Task: estimate the HSE06 result for a phosphorus self-interstitial in zinc-blende gallium monophosphide (net spin 0 μB at charge +1 and 1 μB at charge 0, in a metastable form at charge +1).
Answer: mass-weighted displacement ΔQ between the charge states (+1/0) 4.49 amu^½ Å and largest displacement of an atom between the charge states (+1/0) 0.35 Å

Task: estimate the B3LYP-D4/C-PCM result for the aqueous oxidation of the Si-Si bond of Si(OH)3-Si(GeH3)3 (a cluster model of SiGe) by HO2⁻ (3 further explicit waters, etchant at 1 mol/L, multistep oxidation) (remark: this method missed its lab check).
Answer: Gibbs energy rise at 25 °C (between the two points that set ωB97M-V's barrier) 44.9 kJ/mol

Task: estimate the rev-vdW-DF2 result for the reaction Al(CH3)3* → Al(CH3)2* + CH3* on Rh(211) precovered with 5.6 Cl per nm² (1.07 nm² cell) (remark: the saddle has no imaginary mode on a rigid slab; the layer rearranges into a higher form than its reference, and a lower one may exist).
Answer: Al-C distance in the transition state (breaking bond) 2.97 Å, net Bader charge on the adsorbate in the transition state 1.22 e and zero-point correction to the forward barrier -0.01 eV

Task: estimate the harmonic transition-state theory on rev-vdW-DF2 result for the reaction Co(tmeda)Cl2* → Co(CH3N(CH2)CH2CH2N(CH3)CH3)Cl2* + H* on Si-terminated CoSi2(111) precovered with 8.1 H per nm² (1.49 nm² cell, tmeda: tetramethylethylenediamine) (remark: this method missed its lab check on clean surfaces' barriers; an adsorbed state may be short-lived; it may split as it lands; the layer has a lower arrangement that the search missed; the barrier may be far too high, as the path may not begin at the reactant's lowest pose; may be too fast, as any rise to the separated fragments isn't counted).
Answer: log10 of the forward rate constant in s⁻¹ (200 °C) -9.8, log10 of the forward rate constant in s⁻¹ (300 °C) -5.6 and log10 of the forward rate constant in s⁻¹ (400 °C) -2.7

Q: What does r2SCAN on r2SCAN+rVV10 geometries give for a surface O atom (bonded to Si, and to Y of the adsorbate; accepting an H bond from O; 0.3 Å below the adsorbate-free surface's top heavy atom) beside the adsorbed product of the step O-H* + YCp3 → O-Y(C5H5)2* + CpH on silanol-terminated SiO₂ (α-cristobalite, (101) face) with 4.9 single ≡Si–OH sites per nm² (coverage 0.61 per nm²) (remark: the product may have lower forms)?
A: The Bader charge of O (ground state) is -1.55 e and the Bader charge of O (with the core hole, counting its charge) is -0.87 e.

Q: What does harmonic transition-state theory on optB88-vdW//rev-vdW-DF2 give for the dissociation HfI* → Hf* + I* on Hf/N-terminated HfN(100) (remark: the same calculation in rev-vdW-DF2 missed its lab check on barriers)?
A: The log10 of the forward rate constant in s⁻¹ (200 °C) is 7.8, the log10 of the forward rate constant in s⁻¹ (300 °C) is 8.6, the log10 of the forward rate constant in s⁻¹ (400 °C) is 9.1 and the log10 of the backward rate constant in s⁻¹ (300 °C, per site at unit coverages) is 12.4.

Task: estimate the G0W0@ωB97X-D3(BJ)//ωB97X-D3(BJ) result for gaseous La(NMe2)3 (name: tris(dimethylamido)lanthanum) (remark: not checked against measurements).
Answer: binding energy of occupied level 13 (counted from the highest, with levels of like energy grouped) 24.2 eV, binding energy of occupied level 14 (counted from the highest, with levels of like energy grouped) 24.6 eV, binding energy of occupied level 15 (counted from the highest, with levels of like energy grouped) 26.4 eV and binding energy of occupied level 16 (counted from the highest, with levels of like energy grouped) 26.9 eV

Q: What does harmonic transition-state theory on RPBE//rev-vdW-DF2 give for the reaction Ir(EtCp)(chd)* → Ir(cyclo[C(CHCH3)CHCHCHCH])(chd)* + H* on Ir(211) precovered with 5.5 H per nm² (1.82 nm² cell, chd: 1,3-cyclohexadiene) (remark: an adsorbate's ring lies on the surface, and has nearly left its metal; may be too fast, as any rise to the separated fragments isn't counted)?
A: The log10 of the forward rate constant in s⁻¹ (200 °C) is 4.1, the log10 of the forward rate constant in s⁻¹ (300 °C) is 5.6 and the log10 of the forward rate constant in s⁻¹ (400 °C) is 6.6.